DFT results

r2SCAN gives tetragonal TaNb₂Be₂ (#127) a bulk modulus of 177 GPa.
r2SCAN+rVV10 gives naldrettite (Pd₂Sb) a bulk modulus of 146 GPa.
r2SCAN+rVV10, averaged at 300 K gives rhombohedral MgZrO₃ (#161) a mean hole mass of 5.26 mₑ.
r2SCAN predicts that tetragonal RuZn₃ (#139) has a shear modulus of 72 GPa and a Young's modulus of 187 GPa.
r2SCAN+rVV10 gives rock-salt KCl (#225) a bulk modulus of 21 GPa. In the lab, it shows a bulk modulus of 17.4 GPa (rocksalt, 293 K).
r2SCAN+rVV10 gives monoclinic La₃Nd₂Sn₄ (#14) a formation energy of -0.94 eV/atom.
HSEsol gives cubic Tl₂₄PbMg₃Cl₃₂ (#221) a calculated band gap of 3.18 eV.
r2SCAN gives hexagonal Zr₅Ga₃C(10-12) surface (#193) a work function of 4.02 eV.
r2SCAN predicts that the (0001) surface of Mn2Fe5Al (R-3m) has a surface energy of 2.26 J/m2.
the RPA on formation and cohesion (on r2SCAN's orbitals) gives orthorhombic In₅Sn (#65) (remark: from fcc In and white Sn) a formation energy by the RPA of 0.02 eV per atom.
vdW-DF3-opt2 predicts that trigonal PbSb₄Te₇ (#164) has a formation energy of -0.16 eV/atom.
HSE06 predicts that trigonal La₈ZrTi₇Sb₈O₄₈ (#149) has a formation energy of -2.71 eV/atom.